Calculated properties

Task: estimate the r2SCAN result for a Zn atom (bonded to 4 O; to 6 O without the defect; 3.52 Å from the defect) at an O vacancy holding one H (charge -1; as H on metal; the missing O was bonded to 2 In and 1 Ga; nearest metals Ga at 2.0 Å, In at 2.6 Å, In at 2.9 Å, Ga at 2.9 Å and Zn at 3.3 Å) in amorphous InGaZnO4 of low density (5.53 g/cm³) (remark: not checked against measurements; a learned potential made the glass; metals trap two of the electrons, and in HSE06 such forms are almost never as stable as charge +1; without the cell's charged background, about 0.2 eV higher per unit of positive charge; with the core hole its sign may differ).
Answer: Zn 1s binding energy shift without final-state effects, relative to the Zn average in the defect-free film -1.05 eV and initial-state contribution to the Zn 1s binding energy shift, referenced to the same atom with no defect present -0.33 eV